Simulation summary

Crystal  Case  Theory  Remark  E(solute at its most stable site on either fracture surface) − E(solute on a substitutional site in bulk Cu) [eV]
F impurity at the Σ9 (221)[1-10] symmetric tilt grain boundary in face-centered cubic Cu  one solute per 0.77 nm² of boundary area  r²SCAN  not checked against measurements  -2.72